DFT results

When the reaction HCOOH* → HCOO* + H* on Mo(321) is calculated with harmonic transition-state theory on optB88-vdW//rev-vdW-DF2 (remark: the same calculation in rev-vdW-DF2 missed its lab check on barriers), the log10(k_1/s⁻¹), forward step, T = 200 °C is 7.3, the log10(k_1/s⁻¹), forward step, T = 300 °C is 8.2, the log10(k_1/s⁻¹), forward step, T = 400 °C is 8.9, the log10 of the reverse rate constant in s⁻¹ at 300 °C, per site at unit coverages is -5.9 and the log10 of the reactive sticking coefficient at 300 °C is 0.0. When the elementary step CH2CH* + O* → CH2C* + OH* on Ru(10-11) is calculated with harmonic transition-state theory on r2SCAN+rVV10//rev-vdW-DF2 (remark: the same calculation in rev-vdW-DF2 missed its lab check on barriers), the 200 °C forward rate constant per site at unit coverages, log10(k/s⁻¹) is 2.0, the 300 °C forward rate constant per site at unit coverages, log10(k/s⁻¹) is 4.1, the 400 °C forward rate constant per site at unit coverages, log10(k/s⁻¹) is 5.5 and the log10 of the reverse rate constant in s⁻¹ at 300 °C, per site at unit coverages is 2.8.